First-principles data

crystal	symmetry	method	remark	result
tetragonal Sr2SnO4	P4_2/ncm	r²SCAN	-	strongest infrared line 253 cm-1; strongest infrared line's intensity 714 km/mol; total infrared intensity 4664 km/mol; highest polar longitudinal frequency 735 cm-1
cubic K3BiO3	I-43m	r²SCAN	without LO-TO splitting	highest zone-center phonon frequency 586 cm⁻¹